First-principles data

crystal  space group  theory  remark  result
yttrium titanium boride Y2Ti3B2  P63/mmc  r2SCAN  -  maximum magnetic moment on an individual atom 1.02 Bohr magnetons; μ_0M_s 0.00 T; magnitude of the spin polarization at the Fermi level 0.00 %; energy gain of the FM state over the most stable alternative spin configuration -21 meV per magnetic atom
titanium niobium tungsten selenide Ti2Nb7WSe16  P-6m2  r²SCAN+rVV10  the magnetic order is undecided  maximum magnetic moment on an individual atom 0.75 Bohr magnetons; μ_0M_s 0.03 T; magnitude of the spin polarization at the Fermi level 36 %; energy gain of the FM state over the most stable alternative spin configuration 3 meV per magnetic atom
strontium copper iridium oxide Sr2Cu2IrO5  P-1  r2SCAN  the magnetic order is undecided  maximum magnetic moment on an individual atom 0.47 Bohr magnetons; μ_0M_s 0.09 T; magnitude of the spin polarization at the Fermi level 79 %; energy gain of the FM state over the most stable alternative spin configuration -1 meV per magnetic atom
Fe2TaAl intermetallic  Cm  r2SCAN  the magnetic order is undecided  maximum magnetic moment on an individual atom 3.02 Bohr magnetons; μ_0M_s 0.00 T; magnitude of the spin polarization at the Fermi level 0.00 %; energy gain of the FM state over the most stable alternative spin configuration -19 meV per magnetic atom
FeBe2B2  Pnnm  r2SCAN  -  maximum magnetic moment on an individual atom 1.31 Bohr magnetons; μ_0M_s 0.00 T; magnitude of the spin polarization at the Fermi level 0.00 %; energy gain of the FM state over the most stable alternative spin configuration -25 meV per magnetic atom
titanium vanadium oxide TiVO3  Pnma  r²SCAN+U  -  maximum magnetic moment on an individual atom 1.69 Bohr magnetons; μ_0M_s 0.70 T; magnitude of the spin polarization at the Fermi level 100 %; energy gain of the FM state over the most stable alternative spin configuration 9 meV per magnetic atom
beryllium manganese fluoride BeMnF6  P21/m  r2SCAN  -  maximum magnetic moment on an individual atom 2.30 Bohr magnetons; μ_0M_s 0.00 T; energy gain of the FM state over the most stable alternative spin configuration -1 meV per magnetic atom
sodium nickel ruthenium oxide NaNiRuO4  Pmc21  r²SCAN+U  -  maximum magnetic moment on an individual atom 1.56 Bohr magnetons; μ_0M_s 0.16 T; magnitude of the spin polarization at the Fermi level 36 %; energy gain of the FM state over the most stable alternative spin configuration -101 meV per magnetic atom
α-Cu2P2O7  -  r²SCAN+rVV10  -  maximum magnetic moment on an individual atom 0.72 Bohr magnetons; μ_0M_s 0.00 T; energy gain of the FM state over the most stable alternative spin configuration -20 meV per magnetic atom
zirconium iron germanide Zr4Fe4Ge7  I4/mmm  r2SCAN  -  maximum magnetic moment on an individual atom 2.31 Bohr magnetons; μ_0M_s 0.00 T; magnitude of the spin polarization at the Fermi level 0.00 %; energy gain of the FM state over the most stable alternative spin configuration -42 meV per magnetic atom
barium rhenium oxide Ba3Re2O9  R-3m  HSE06  -  maximum magnetic moment on an individual atom 0.34 Bohr magnetons; μ_0M_s 0.00 T; energy gain of the FM state over the most stable alternative spin configuration -61.8 meV per magnetic atom
manganese iridium oxide MnIr2O5  C2/c  r²SCAN+U  -  maximum magnetic moment on an individual atom 3.82 Bohr magnetons; μ_0M_s 0.00 T; magnitude of the spin polarization at the Fermi level 0.00 %; energy gain of the FM state over the most stable alternative spin configuration -11 meV per magnetic atom